DFT results

When CsZn2BO3Cl2 (R32) (-1.5% biaxial strain in the (0001) plane) is calculated with r2SCAN meta-GGA, the E<sub>strain</sub> is 3.139 meV atom⁻¹ and the ⟨σ<sub>∥</sub>⟩ (tension positive) is -1.435 GPa.
We ran r2SCAN meta-GGA on BaZrO3 (I4/mcm) (+4.5% shear strain between [110] and [001]) and found that its E<sub>strain</sub> is 8.401 meV atom⁻¹ and its σ<sub>shear</sub> is 4.053 GPa.
We ran rev-vdW-DF2 on CdHgSTe (R3m) ((10-10) biaxial strain, ε = -1.2%) and found that its E<sub>strain</sub> is 1.315 meV atom⁻¹ and its ⟨σ<sub>∥</sub>⟩ (tension positive) is -0.619 GPa.
When GaAl<sub>4</sub>P<sub>2</sub>As<sub>3</sub> (I-4m2) (uniaxial strain ∥ [110]: +0.75%) is calculated with DFT-LDA, the E<sub>strain</sub> is 0.317 meV atom⁻¹ and the uniaxial stress (tension positive) is 0.641 GPa.